First-principles data

With r2SCAN, we obtain for a freestanding 1.1 nm (100) film of cubic cobalt monosilicide (CoSi) (P213, no. 198) (20 atomic layers thick, both Co/Si surface layers 0.87 Å above the subsurface Co/Si layer as cut) (remark: magnetic here, unlike the bulk, perhaps spuriously; functionals differ widely on its moments) a N(EF) of 0.271 states/(eV atom).
With r2SCAN-D4//ωB97X-D3(BJ), we obtain for the gas-phase dissociative ionization e⁻ + Zr(NH2)2(NMe2)2 → Zr(NH2)2(NMe2) + NMe2⁺ + 2 e⁻ (remark: not checked against measurements; a ground state's spin is unsure; the ion is taken intact, though it has a lower isomer) a thermochemical threshold at 0 K of 12.07 eV.
Calculations on the acid dissociation [Zn(NO3)(H2O)5]⁺(aq) ⇌ [Zn(NO3)(OH)(H2O)3](aq) + H2O + H⁺(aq) (ligand, in any protonation state: nitrate) with r2SCAN-D4/SMD//B3LYP-D4 with no outer waters and a literature proton hydration energy (remark: the same calculation in ωB97M-V/SMD missed its lab check; the method's mean absolute error on like measurements is 4.0 log units) yield a negative base-10 logarithm of the acid dissociation constant at 25 °C of 8.4.
With transition-state theory on rev-vdW-DF2//r2SCAN+rVV10, we obtain for tetraisopropoxohafnium adsorbed on clean W(110) surface (at a gas pressure of 10 Pa, in a 1.48 nm² simulation cell) (remark: this method missed its lab check on desorption) a log10 of the equilibrium fractional coverage by the intact molecule at 250 °C, ignoring reactions of 0.0.
With ωB97M-V//ωB97X-D3(BJ), we obtain for the gas-phase dissociative ionization e⁻ + Ru(allyl)Br(CO) → RuBr(CO) + allyl⁺ + 2 e⁻ (remark: not checked against measurements; a ground state's spin is unsure) a thermochemical threshold at 0 K of 11.17 eV.
Calculations on a C atom (bonded to F and 2 C, and to Ir of the surface; one of 2 alike) of intact adsorbed hexafluorobutadiene on clean Ir(111) surface (adsorption density 0.98 nm⁻²) with RPBE ΔSCF on r2SCAN+rVV10 geometries (remark: not checked against measurements) yield a core-level C 1s binding-energy shift (relative to C bonded to 2 C and F in gaseous C4F6, after adding the adsorbate-free surface's work function) of -3.15 eV.
Calculations on the 6-cation-layer brookite TiO2(001) slab in vacuum (indexing cell 9.2 Å × 5.4 Å × 5.1 Å, O-to-NH substitution density of 2 per 50 Å² per side) with r2SCAN+rVV10 (remark: not checked against measurements; these methods wrongly put other TiO2 phases below rutile) yield an energy relative to the bulk rutile (P42/mnm) phase and free NH3 and H2O at 0 K of 500.9 meV per cation and an energy of the parent bulk crystal relative to bulk rutile (P42/mnm) of -15.8 meV per cation.
Calculations on the point defect Sr_Mg in B1 magnesia (electrically neutral) with PBEsol (partly with r2SCAN force constants) + T-matrix and Boltzmann transport (remark: the same calculation in r2SCAN missed its lab check) yield a defect density threshold for 10% suppression of κph at T = 300 K of 2.1e+19 cm^-3 and a defect density threshold for 50% suppression of κph at T = 300 K of 3.8e+20 cm^-3.